Calculated properties

Q: What does PBE give for a 2D sheet of S₂Ta (180°-twisted bilayer, S-on-Ta stacking)?
A: The vacuum work function is 5.93 eV.

Task: estimate the PBE+D3(BJ) result for a sheet of SnTe2 (two layers, turned 180°, Te over Te).
Answer: vacuum work function 4.99 eV

Task: estimate the PBE result for a 2D sheet of HfSeTe (bilayer, 0° twist, Te atop Te) (remark: doubtful).
Answer: vacuum work function 4.92 eV

Task: estimate the PBE+D3(BJ) result for a 2D sheet of InSbTe₃ (untwisted bilayer, Te over a subsurface Te site of the other layer) (remark: doubtful).
Answer: vacuum work function 4.50 eV

Task: estimate the r2SCAN result for a 2D sheet of Se₂Ti.
Answer: vacuum work function 5.41 eV

Task: estimate the LDA result for a 2D sheet of BSb (bilayer, one layer rotated by 180°, Sb at the hollow site).
Answer: vacuum work function 4.88 eV

Task: estimate the PBE+D3(BJ) result for a 2D sheet of SeSnTe (bilayer, 0° twist, Te atop Te) (remark: doubtful).
Answer: vacuum work function 5.35 eV

Q: What does LDA give for a 2D sheet of GeSb₂Te₄ (bilayer, 180° twist, Te on top of Te) (remark: doubtful)?
A: The vacuum work function is 4.44 eV.

Task: estimate the PBEsol result for a 2D sheet of IrO₂ (bilayer, 180° twist, O on top of O).
Answer: vacuum work function 6.42 eV

Q: What does PBE+D3 give for a 2D sheet of Al₂CuS₄ (bilayer, 180° twist, S on top of S) (remark: doubtful)?
A: The vacuum work function is 6.58 eV.

Task: estimate the LDA result for a 2D sheet of GeS₄Sb₂ (bilayer, 0° twist, S atop S) (remark: doubtful).
Answer: vacuum work function 5.03 eV

Task: estimate the optB86b-vdW result for a 2D sheet of SSnTe (bilayer, parallel stacking, Te over Sn) (remark: doubtful).
Answer: vacuum work function 5.70 eV

Task: estimate the PBE result for a 2D sheet of HfSTe (bilayer, parallel stacking, Te over Hf) (remark: doubtful).
Answer: vacuum work function 4.92 eV

Task: estimate the LDA result for a 2D sheet of S₂SiTa₂ (bilayer, 180° twist, S on top of S).
Answer: vacuum work function 5.35 eV

Task: estimate the LDA result for a 2D sheet of AsBrCd₂ (bilayer, parallel stacking, Cd over Br) (remark: doubtful).
Answer: vacuum work function 4.80 eV

Task: estimate the r2SCAN+D3(BJ) result for a 2D sheet of CoO₂ (bilayer, 0° twist, O atop O).
Answer: vacuum work function 8.09 eV

Task: estimate the PBE result for a sheet of SrPbPI (two layers, parallel, Pb over Sr) (remark: doubtful).
Answer: vacuum work function 6.08 eV

Q: What does PBE+D3(BJ) give for a sheet of NbS2 (two layers, turned 180°, S over a hollow)?
A: The vacuum work function is 6.09 eV.

Task: estimate the LDA result for a 2D sheet of S₂V (remark: doubtful).
Answer: vacuum work function 6.22 eV

Task: estimate the LDA result for a 2D sheet of Al₂GeI₂Pb (bilayer, parallel stacking, I over Pb) (remark: doubtful).
Answer: vacuum work function 3.97 eV

Q: What does PBE+D3 give for a 2D sheet of Cd₂ClP (180°-twisted bilayer, Cd-on-Cl stacking) (remark: doubtful)?
A: The vacuum work function is 4.55 eV.

Task: estimate the LDA result for a 2D sheet of C (remark: doubtful).
Answer: vacuum work function 4.49 eV

Task: estimate the r2SCAN+D3(BJ) result for a 2D sheet of BiBrInP (bilayer, parallel stacking, Bi over Br) (remark: doubtful).
Answer: vacuum work function 4.97 eV

Task: estimate the LDA result for a 2D sheet of NiOS (180°-twisted bilayer, O-on-Ni stacking) (remark: doubtful).
Answer: vacuum work function 5.49 eV

Q: What does LDA give for a 2D sheet of GaGeSbTe₄ (bilayer, parallel stacking, Te over Sb) (remark: doubtful)?
A: The vacuum work function is 5.12 eV.

Q: What does LDA give for a 2D sheet of In₂Te₃ (bilayer, parallel stacking, Te over In)?
A: The vacuum work function is 5.47 eV.

Q: What does LDA give for a 2D sheet of Te₂V?
A: The vacuum work function is 5.21 eV.

Q: What does rev-vdW-DF2 give for a sheet of GeSc2Se2Te2 (two layers, parallel, Se over Te) (remark: doubtful)?
A: The vacuum work function is 5.41 eV.

Task: estimate the r2SCAN+rVV10 result for a 2D sheet of Ge₂S₅SbSc (bilayer, 0° twist, S atop S) (remark: doubtful).
Answer: vacuum work function 6.52 eV

Q: What does PBE give for a 2D sheet of GeSe₂ (bilayer, 0° twist, Se atop Se)?
A: The vacuum work function is 5.51 eV.

Task: estimate the r2SCAN result for a sheet of Cr2S2Se (two layers, turned 180°, S over Cr) (remark: doubtful).
Answer: vacuum work function 5.20 eV

Q: What does rVV10 give for a 2D sheet of GePbSe₂Te (bilayer, parallel stacking, Se over Te) (remark: doubtful)?
A: The vacuum work function is 5.84 eV.